Calculated properties

At the DD-PBE0 on HSE06 geometries level, a Ti vacancy defect (Vac_Ti) in tetragonal TiSrO₃ (I4/mcm, #140) (charge -3, spin 1/2, about C1 symmetry, nucleus: Sr with 12 O at 2.44 to 2.97 Å, 2.44 Å from the atom with the most spin, mean of 2 alike) (remark: this charge is never the stable one; some of the distortion may be the host's own; the isotropic part lacks core polarization) shows an isotropic HFC of ⁸⁷Sr of 3.15 MHz and an axial hyperfine constant b(⁸⁷Sr) (with A∥ = a + 2b) of -0.26 MHz.